Computed values

crystal	case	theory	remark	net Co loading per cycle at T = 300 °C [atoms/nm²]	net Si loading per cycle at T = 300 °C [atoms/nm²]
thermal ALD of CoSi2 on Co/Si-terminated CoSi2(110) from Co(acac)3, then Si2Cl6, then H2	doses: 10 Pa for 2 s then 100 Pa for 10 s then 100 Pa for 10 s, with 5 s purges, acac: acetylacetonate	a mean-field microkinetic model on optB88-vdW//rev-vdW-DF2 (worse than guessing on published processes)	this model missed its lab check; the model has no sink for the precursor's carbon, so any that stays limits growth; some by-products' volatility is assumed; saturation is unsure, as dense layers rebuild the surface; no growth of CoSi2, with solid SiO2 favoured; that may be false, as this functional puts deposition too far uphill; not yet steady	0.00	0.0076